First-principles data

[r2SCAN] amorphous In-Ga-Zn oxide (In:Ga:Zn = 1:4:1), Ga atom (bonded to 4 O; 3.83 Å from the defect) at interstitial H (charge +1; as a hydroxyl; nearest metals Zn at 2.5 Å, Ga at 2.5 Å, Ga at 2.6 Å, Zn at 2.6 Å and Ga at 2.7 Å) (remark: such values missed their lab check; a learned potential made the glass): ⁷¹Ga quadrupole coupling constant (C_Q) = 19.4 MHz, quadrupole asymmetry parameter η = 0.81
[HSE06 on r2SCAN geometries] glassy Ga2O3, Ga atom (with a share of the trapped electrons; neighbours O at 1.93, 1.99, 2.00 and 2.01 Å; nearest metal Ga at 2.54 Å; 2.54 Å from the defect) at interstitial H (charge -1; as a hydroxyl; nearest metals Ga at 2.4 Å, Ga at 2.5 Å, Ga at 2.7 Å, Ga at 2.7 Å and Ga at 2.8 Å) (remark: such values missed their lab check; a learned potential made the glass; metals trap two of the electrons): ⁷¹Ga quadrupole coupling constant (C_Q) = 22.4 MHz, quadrupole asymmetry parameter η = 0.72
[LAK on r2SCAN geometries] amorphous In-Ga oxide (In:Ga = 1:2), Ga atom (bonded to 4 O at 1.78 to 1.93 Å), defect-free, quenched sample 6 (remark: such values missed their lab check; a learned potential made the glass): ⁷¹Ga quadrupole coupling constant (C_Q) = 18.4 MHz
[r2SCAN] a-In-Ga-O (cation ratio In:Ga = 1:1), Ga atom (with a share of the trapped electrons; neighbours O at 1.89, 1.91 and 1.93 Å; nearest metal Ga at 2.58 Å; 1.56 Å from the defect) at an O vacancy holding one H (charge -1; as H on metal; the missing O was bonded to 1 In and 2 Ga; nearest metals Ga at 1.6 Å, Ga at 1.6 Å, In at 2.3 Å, In at 3.4 Å and Ga at 3.6 Å) (remark: such values missed their lab check; a learned potential made the glass; metals trap two of the electrons, and in HSE06 such forms are almost never as stable as charge +1): ⁷¹Ga quadrupole coupling constant (C_Q) = 25.2 MHz, quadrupole asymmetry parameter η = 0.57
[HSE06 on r2SCAN geometries] amorphous InGaZnO_x (In/Ga/Zn molar ratio 1/3/6), Ga atom (bonded to 5 O; to 4 O without the defect; 3.80 Å from the defect) at interstitial H (charge -1; as H on metal; nearest metals Zn at 1.6 Å, Zn at 1.7 Å, Zn at 2.9 Å, Zn at 3.1 Å and Zn at 3.2 Å) (remark: such values missed their lab check; a learned potential made the glass; usually not the lowest form at this charge; includes a lasting rearrangement of the glass): ⁷¹Ga quadrupole coupling constant (C_Q) = 16.0 MHz
[HSE06 on r2SCAN geometries] a-In-Ga-O (cation ratio In:Ga = 1:5), Ga atom (with a share of the trapped electrons; neighbours O at 1.89, 1.92 and 2.09 Å; nearest metal In at 2.66 Å; 2.71 Å from the defect) at interstitial H (charge -1; as a hydroxyl; nearest metals Ga at 2.5 Å, In at 2.7 Å, Ga at 2.7 Å, Ga at 2.9 Å and Ga at 2.9 Å) (remark: such values missed their lab check; a learned potential made the glass; metals trap two of the electrons, and in HSE06 such forms are almost never as stable as charge +1): ⁷¹Ga quadrupole coupling constant (C_Q) = 20.3 MHz, quadrupole asymmetry parameter η = 0.40
[r2SCAN] a-Ga-Zn-O (cation ratio Ga:Zn = 2:1), Ga atom (bonded to 4 O; 3.90 Å from the defect) at interstitial H (charge -1; as H on metal; nearest metals Ga at 1.5 Å, Ga at 3.3 Å, Zn at 3.3 Å, Ga at 3.3 Å and Ga at 3.4 Å) (remark: such values missed their lab check; a learned potential made the glass; usually not the lowest form at this charge; includes a lasting rearrangement of the glass): ⁷¹Ga quadrupole coupling constant (C_Q) = 19.3 MHz, quadrupole asymmetry parameter η = 0.53
[HSE06 on r2SCAN geometries] a-Ga-Zn-O (cation ratio Ga:Zn = 1:5), Ga atom (bonded to 4 O; 3.38 Å from the defect) at an O vacancy holding two H (charge 0; as two H on metals; the missing O was bonded to 2 Ga and 1 Zn; nearest metals Ga at 1.8 Å, Zn at 2.0 Å, Ga at 2.8 Å, Zn at 3.2 Å and Zn at 3.3 Å) (remark: such values missed their lab check; a learned potential made the glass; includes a lasting rearrangement of the glass): ⁷¹Ga quadrupole coupling constant (C_Q) = 9.4 MHz
[r2SCAN] a-Ga-Zn-O (cation ratio Ga:Zn = 1:1), Ga atom (bonded to 4 O; 3.93 Å from the defect) at an O vacancy (charge +2; the missing O was bonded to 2 Ga and 1 Zn; nearest metals Ga at 2.0 Å, Ga at 2.4 Å, Zn at 2.7 Å, Ga at 3.5 Å and Ga at 3.7 Å) (remark: such values missed their lab check; a learned potential made the glass): ⁷¹Ga quadrupole coupling constant (C_Q) = 24.8 MHz, quadrupole asymmetry parameter η = 0.62
[r2SCAN] amorphous InGaZnO_x (In/Ga/Zn molar ratio 2/3/1), Ga atom (bonded to 4 O; 3.74 Å from the defect) at an O vacancy (charge +2; the missing O was bonded to 1 In and 2 Ga; nearest metals Ga at 2.0 Å, In at 2.0 Å, Ga at 3.0 Å, Ga at 3.1 Å and Ga at 3.5 Å) (remark: such values missed their lab check; a learned potential made the glass): ⁷¹Ga quadrupole coupling constant (C_Q) = -18.8 MHz, quadrupole asymmetry parameter η = 0.45
[HSE06 on r2SCAN geometries] amorphous In-Ga-Zn oxide (In:Ga:Zn = 1:3:2), Ga atom (bonded to 4 O; to 5 O without the defect; 1.99 Å from the defect) at an O vacancy (charge +2; the missing O was bonded to 1 In, 1 Ga and 2 Zn; nearest metals Ga at 2.0 Å, Zn at 2.1 Å, Zn at 2.5 Å, In at 2.7 Å and Ga at 3.5 Å) (remark: such values missed their lab check; a learned potential made the glass; includes a lasting rearrangement of the glass): ⁷¹Ga quadrupole coupling constant (C_Q) = -17.9 MHz
[LAK on r2SCAN geometries] amorphous InGaZnO_x (In/Ga/Zn molar ratio 1/2/1), Ga atom (bonded to 4 O at 1.81 to 1.90 Å), defect-free, melt-quenched sample 5 (remark: such values missed their lab check; a learned potential made the glass): ⁷¹Ga quadrupole coupling constant (C_Q) = 24.8 MHz
[HSE06 on r2SCAN geometries] amorphous InGaZnO_x (In/Ga/Zn molar ratio 4/1/1), Ga atom (bonded to 5 O; 3.70 Å from the defect) at an O vacancy with one H 3.2 Å away (charge -1; as H on metal; the missing O was bonded to 2 In, 1 Ga and 1 Zn; the metals nearest to the vacant site are Ga at 1.5 Å, In at 1.9 Å, In at 2.1 Å, Ga at 3.7 Å and In at 3.8 Å) (remark: such values missed their lab check; a learned potential made the glass; it may ionize in a larger cell; metals trap two of the electrons, and in HSE06 such forms are almost never as stable as charge +1; includes a lasting rearrangement of the glass): ⁷¹Ga quadrupole coupling constant (C_Q) = -19.7 MHz
[r2SCAN] amorphous In-Ga oxide (In:Ga = 3:1), Ga atom (neighbours O at 1.82, 1.85 and 1.86 Å; H at 1.56 Å; nearest metal Ga at 3.01 Å; 1.56 Å from the defect) at an O vacancy holding two H (charge +2; as one H on metal and a hydroxyl; the missing O was bonded to 2 In and 2 Ga; nearest metals Ga at 1.8 Å, In at 2.4 Å, Ga at 2.4 Å, In at 2.4 Å and Ga at 3.4 Å) (remark: such values missed their lab check; a learned potential made the glass): ⁷¹Ga quadrupole coupling constant (C_Q) = 16.8 MHz, quadrupole asymmetry parameter η = 0.85
[HSE06 on r2SCAN geometries] a-Ga-Zn-O (cation ratio Ga:Zn = 5:1), Ga atom (bonded to 5 O; to 4 O without the defect; 3.65 Å from the defect) at interstitial H (charge -1; as H on metal; nearest metals Ga at 1.5 Å, Zn at 2.0 Å, Ga at 3.0 Å, Ga at 3.3 Å and Ga at 3.3 Å) (remark: such values missed their lab check; a learned potential made the glass; usually not the lowest form at this charge; includes a lasting rearrangement of the glass): ⁷¹Ga quadrupole coupling constant (C_Q) = 26.4 MHz
[LAK on r2SCAN geometries] a-In-Ga-O (cation ratio In:Ga = 2:1), Ga atom (bonded to 4 O; 3.45 Å from the defect) at interstitial H (charge -1; as H on metal; nearest metals In at 1.8 Å, In at 1.8 Å, Ga at 3.0 Å, Ga at 3.1 Å and In at 3.3 Å) (remark: such values missed their lab check; a learned potential made the glass; usually not the lowest form at this charge): ⁷¹Ga quadrupole coupling constant (C_Q) = -14.6 MHz
[HSE06 on r2SCAN geometries] a-Ga-Zn-O (cation ratio Ga:Zn = 1:2), Ga atom (bonded to 4 O; 2.90 Å from the defect) at an O vacancy holding two H (charge +2; as one H on metal and a hydroxyl; the missing O was bonded to 2 Ga and 1 Zn; nearest metals Ga at 1.9 Å, Ga at 1.9 Å, Ga at 2.9 Å, Zn at 3.0 Å and Zn at 3.3 Å) (remark: such values missed their lab check; a learned potential made the glass): ⁷¹Ga quadrupole coupling constant (C_Q) = -5.9 MHz
[LAK on r2SCAN geometries] amorphous InGaZnO_x (In/Ga/Zn molar ratio 3/2/1), Ga atom (bonded to 5 O at 1.87 to 2.11 Å), defect-free, melt-quenched sample 7 (remark: such values missed their lab check; a learned potential made the glass): ⁷¹Ga quadrupole coupling constant (C_Q) = -10.9 MHz
[HSE06 on r2SCAN geometries] amorphous InGaZnO_x (In/Ga/Zn molar ratio 2/1/2), Ga atom (bonded to 5 O; 3.66 Å from the defect) at an O vacancy (charge +2; the missing O was bonded to 2 In and 1 Zn; nearest metals In at 2.3 Å, Zn at 2.6 Å, Zn at 2.8 Å, In at 2.9 Å and Zn at 3.2 Å) (remark: such values missed their lab check; a learned potential made the glass): ⁷¹Ga quadrupole coupling constant (C_Q) = -23.5 MHz
[r2SCAN] amorphous InGaZnO_x (In/Ga/Zn molar ratio 1/1/4), Ga atom (bonded to 4 O; 3.01 Å from the defect) at interstitial H (charge -1; as H on metal; nearest metals Zn at 1.6 Å, Zn at 1.7 Å, Ga at 3.0 Å, Ga at 3.1 Å and Zn at 3.6 Å) (remark: such values missed their lab check; a learned potential made the glass; usually not the lowest form at this charge): ⁷¹Ga quadrupole coupling constant (C_Q) = -14.9 MHz, quadrupole asymmetry parameter η = 0.75
[r2SCAN] amorphous InGaZnO_x (In/Ga/Zn molar ratio 2/1/3), Ga atom (bonded to 4 O; 3.34 Å from the defect) at an O vacancy holding one H (charge -1; as H on metal; the missing O was bonded to 1 In, 1 Ga and 1 Zn; nearest metals Zn at 1.7 Å, Ga at 1.7 Å, In at 2.3 Å, In at 2.8 Å and Zn at 3.2 Å) (remark: such values missed their lab check; a learned potential made the glass; it may ionize in a larger cell; metals trap two of the electrons, and in HSE06 such forms are almost never as stable as charge +1): ⁷¹Ga quadrupole coupling constant (C_Q) = 18.3 MHz, quadrupole asymmetry parameter η = 0.86
[LAK on r2SCAN geometries] amorphous InGaZnO_x (In/Ga/Zn molar ratio 1/1/2), Ga atom (bonded to 4 O; 3.25 Å from the defect) at an O vacancy holding two H (charge 0; as two H on metals; the missing O was bonded to 2 In and 2 Zn; nearest metals Zn at 1.8 Å, In at 2.2 Å, In at 2.4 Å, Zn at 2.6 Å and Ga at 3.3 Å) (remark: such values missed their lab check; a learned potential made the glass): ⁷¹Ga quadrupole coupling constant (C_Q) = 15.1 MHz